## hafnium zirconium oxide (HfZrO$_4$) [P$\bar{1}$, no. 2], carbon-on-oxygen substitution (C$_{O}$), at the 2i position of the ordered alloy, a site surrounded by 1 Hf, 2 Zr and 1 O atoms at 2.20 Å on average
r2SCAN with HSE06 band edges results
remark: the host's gap may be too narrow
transition level above valence band (+3/+1): 2.86 eV
transition level below conduction band (+3/+1): 2.52 eV
transition level above valence band (-1/-2): 3.39 eV
transition level below conduction band (-1/-2): 1.99 eV

## O-covered Ir(111) (0.25 ML, fcc sites, 2×2), Cl atom (in Cl2P; bonded to P, and to Ir of the surface) of reacted PCl3 (split into Cl2P (on Ir and O) and Cl (on Ir)), adsorbed at an areal density of 0.98/nm²
PBEsol ΔSCF on r2SCAN+rVV10 geometries results
remark: its lab check passed, but had no case like this; other products may be lower
core-level Cl 2p3/2 binding energy (from the Fermi level, calibrated to one measured line): 198.93 eV

## gaseous octamethylcyclotetrasiloxane (OMCTS), C atom (bonded to 3 H and Si; one of 8 alike), molecule in vacuo
r2SCAN+rVV10 results
bond length C-H: 1.09 Å
bond length C-Si: 1.85 Å

## ScAl7N8 [Cm], Re on Sc's site, an ordered alloy, in the growth that favours it most, with chemical potentials relative to the elements of 0 eV for Re and -3.33 eV for Sc
r2SCAN with HSE06 band edges results
remark: the host itself is unstable; the chemical potentials are unsure; an unsure finite-size correction; not checked against measurements
formation energy with Fermi level at valence band top (charge +4): -4.14 eV
formation energy with Fermi level at valence band top (charge +3): -3.66 eV
formation energy with Fermi level at valence band top (charge -3): 18.54 eV
formation energy with Fermi level at valence band top (charge -4): 24.37 eV

## Ga(CH$_5$N)H$_3$ (solid, SMILES for CH$_5$N: CN), crystal of discrete molecules packed in C2/c, 4 f.u. in the primitive cell
rev-vdW-DF2 results
mean Ga-N bond length: 2.063 Å
shortest intermolecular H-H contact: 1.83 Å
shortest intermolecular N-H contact: 2.83 Å
shortest intermolecular C-H contact: 3.26 Å
shortest intermolecular Ga-Ga contact: 4.13 Å

## Ag at the Σ7 (321)[-111] symmetric tilt grain boundary in fcc Cu, substituting for Cu, 1.05 solute atoms per nm²
PBEsol + Landauer transport results
remark: the same calculation in r2SCAN missed its lab check on pure metals' clean boundaries; may not be converged
specific resistance added to the clean boundary's: 0 fΩ m²
specific resistance: 0.156 fΩ m²
mean electron reflection probability: 15.1 %
Landauer conductance per area: 0.9722 ×10¹⁵ S/m²

## an isolated pair of neutral Ga and Re atoms, lowest electronic state found, relative to the separate atoms
scalar-relativistic CCSD(T) results
remark: not checked against measurements; lacks spin-orbit coupling, which matters here; less sure, as one determinant describes the pair poorly
interaction energy (1.4 Å apart): 30.06 eV

## splitting of Al(CH$_2$CHCH$_2$)(C$_2$H$_5$)* into Al(CH$_2$CHCH$_2$)* + C$_2$H$_5$* on the mixed aluminum/iridium-terminated IrAl(110) surface
harmonic transition-state theory on rev-vdW-DF2 results
remark: this method missed its lab check on barriers
log10 of the forward rate constant in s⁻¹ (200 °C): 2.8
log10 of the forward rate constant in s⁻¹ (300 °C): 4.5
log10 of the forward rate constant in s⁻¹ (400 °C): 5.6
log10 of the backward rate constant in s⁻¹ (300 °C, per site at unit coverages): 7.9

## amorphous InGaZnO$_4$ with a low mass density of 4.75 g cm⁻³, In atom (with a share of the trapped electrons; neighbours O at 2.11, 2.11 and 2.17 Å; nearest metal Ga at 2.68 Å; 1.59 Å from the defect) at an O vacancy (charge 0; the missing O was bonded to 1 In and 2 Ga; nearest metals In at 1.6 Å, Ga at 1.6 Å, Ga at 2.5 Å, Ga at 3.3 Å and Ga at 3.6 Å)
r2SCAN ΔSCF results
remark: not checked against measurements; a learned potential made the glass; includes a lasting rearrangement of the glass
core-level In 3d binding-energy shift (relative to its element's mean in the defect-free film): -0.49 eV

## diamond (C), substitutional boron atom (B$_{C}$), defect charge -1, concentration 1e20 cm⁻³, carrier-phonon scattering not included
HSE06 (partly with r2SCAN force constants) + T-matrix and Boltzmann transport results
remark: the same calculation in r2SCAN missed its lab check on dopants that give free carriers
mean phonon-defect scattering rate from the mass change alone (4 THz): 0.00040 ns⁻¹
mean phonon-defect scattering rate from the mass change alone (6 THz): 0.0021 ns⁻¹
mean phonon-defect scattering rate from the mass change alone (8 THz): 0.0070 ns⁻¹
mean phonon-defect scattering rate from the mass change alone (12 THz): 0.042 ns⁻¹
mean phonon-defect scattering rate from the mass change alone (16 THz): 0.20 ns⁻¹
mean phonon-defect scattering rate from the mass change alone (24 THz): 0.95 ns⁻¹

## Tc–Sn pair (neutral atoms, isolated), lowest-lying state found, central collision (b = 0), energy in the centre-of-mass frame
scalar-relativistic ωB97M-V results
remark: not checked against measurements
distance of closest approach (at 1000 eV): 0.704 Å
distance of closest approach (at 3000 eV): 0.505 Å

## hydroxylated α-cristobalite SiO$_2$(101) with 4.9 single silanols per nm², reaction O-GaMe2* + H2O + H2O → O-GaMe(OH)* + CH4 + H2O (co-reactant's ligand exchange; following O-H* + GaMe3 → O-GaMe2* + CH4; the grafted Ga is bonded to one O and one OH of the surface), 1.63 nm² slab cell
r2SCAN+rVV10 results
lower bound on the transition state's imaginary frequency: 995 cm-1

## asymmetric 50.1° grain boundary (2 -3 0)/(-2 8 -7) (Σ39) in bcc W
r2SCAN + Landauer transport results
remark: this method missed its lab check
specific resistance: 1.67 fΩ m²
mean electron reflection probability (incident from the (2 -3 0) grain): 58.3 %
mean electron reflection probability (incident from the (-2 8 -7) grain): 57.6 %
Landauer conductance per area: 0.3471 ×10¹⁵ S/m²

## adsorbed NbI$_3$ on Si-terminated NbSi$_2$(10$\bar{1}$2)
r2SCAN+rVV10//rev-vdW-DF2 results
remark: the same calculation in rev-vdW-DF2 missed its lab check on binding energies; the surface itself rearranges
harmonic free energy of adsorption at 10 Pa (200 °C): -3.58 eV
harmonic free energy of adsorption at 10 Pa (300 °C): -3.27 eV
harmonic free energy of adsorption at 10 Pa (400 °C): -2.96 eV

## O-deficient, Be-doped monoclinic Hf$_{0.5}$Zr$_{0.5}$O$_2$ (P21/c), 9.38% of cation sites holding Be and 4.69% of O sites empty for charge neutrality, no applied stress, one SQS realization with cell contents Zr$_{15}$Hf$_{14}$Be$_3$O$_{61}$
r2SCAN+rVV10 results
mean Born effective charge of Be: 2.02 e
mean Born effective charge of Hf: 5.06 e
mean Born effective charge of Zr: 5.17 e
mean Born effective charge of O: -2.53 e

## AgSbTe$_2$ [R$\bar{3}$m, no. 166], at the r2SCAN equilibrium geometry
PBEsol results
remark: without dispersion, so weakly bound layers or chains may lie too far apart; the lattice has imaginary phonons at 295 K in one or more functionals
mean Fermi velocity: 6.38 ×10⁵ m/s

## amorphous In-Zn oxide (In:Zn = 5:1), Zn atom (bonded to 5 O; 2.52 Å from the defect) at interstitial H (charge -1; as a hydroxyl; nearest metals Zn at 2.5 Å, In at 2.6 Å, In at 2.8 Å, In at 2.9 Å and In at 2.9 Å)
r²SCAN results
remark: such values missed their lab check; a learned potential made the glass; it may ionize in a larger cell; metals trap two of the electrons, and in HSE06 such forms are almost never as stable as charge +1; includes a lasting rearrangement of the glass; the sign means little, as η is near 1
quadrupole coupling C_Q of ⁶⁷Zn: -12.9 MHz
field-gradient asymmetry η: 0.98

## amorphous In-Ga-O with In:Ga = 1:5, In atom (bonded to 5 O; 3.73 Å from the defect) at an O vacancy (charge +2; the missing O was bonded to 1 In and 3 Ga; nearest metals In at 2.0 Å, Ga at 2.2 Å, Ga at 2.4 Å, Ga at 2.8 Å and Ga at 3.3 Å)
LAK on r2SCAN geometries results
remark: such values missed their lab check, which had only other elements; a learned potential made the glass; includes a lasting rearrangement of the glass
quadrupole coupling C_Q of ¹¹⁵In: 139 MHz

## the aqueous cleavage of the Si-O bond of Si(OPO(OH)2)(OSiH3)2-OSiH3 (a cluster model of SiO2) by water (helped by H3PO4), 3 further explicit waters, etchant at 1 mol/L, associative path
r2SCAN-D4/SMD//B3LYP-D4 results
remark: this method missed its lab check
Gibbs energy barrier at 25 °C (largest rise from the reactants or any minimum reached first): 49.6 kJ/mol
log10 of the Eyring rate per bond in s⁻¹ (25 °C, 1 mol/L of etchant): 4.1

## N_O substitutional defect in an W(110)/amorphous HfO$_2$/W(110) metal-insulator-metal stack, interface #1, 1.1 Å from the electrode's outermost atomic layer, first shell of 1 Hf and 3 W, 8.8×10¹³/cm²
HSE06 results
remark: one site in one model; not checked against measurements
formation energy at the electrode's Fermi level (against N2 molecules and O2 molecules): 1.73 eV

## gaseous WHCl3
ωB97M(2)//PBE0-D3(BJ) results
energy of the broken-symmetry singlet relative to the triplet: 32.5 kJ/mol

## V_O in amorphous Ga-Zn-O (Ga:Zn = 1:2 at. ratio), averaged across samples, E$_F$ at the CBM, relative to half the O$_2$ energy
HISS results
remark: a learned potential made the glass; not checked against measurements
lowest formation energy plus long-range migration barrier (charge +2): 5.68 eV

## O segregated at the fcc Rh Σ5 (210)[001] symmetric tilt GB, interstitial solute, 3.1×10¹⁴ atoms/cm²
PBEsol + Landauer transport results
remark: the same calculation in r2SCAN missed its lab check on pure metals' clean boundaries; may not be converged
specific resistance added to the clean boundary's: 0.097 fΩ m²
specific resistance: 0.414 fΩ m²
mean electron reflection probability: 49.3 %
Landauer conductance per area: 1.189 ×10¹⁵ S/m²

## the gas-phase ion-pair formation e⁻ + Si(SiH3)F3 → SiF3⁻ + SiH3⁺ + e⁻
ωB97M-V//ωB97X-D3(BJ) results
remark: not checked against measurements
thermochemical threshold energy at 0 K: 9.03 eV